Simulation summary

Calculations on LiLaNi (Cmcm) with r2SCAN yield a mean formation energy of a set of vacancies of 0.96 eV. With r2SCAN, we obtain for Sc₅In₂Bi₂ (Cmce) a mean formation energy of a set of vacancies of 1.78 eV.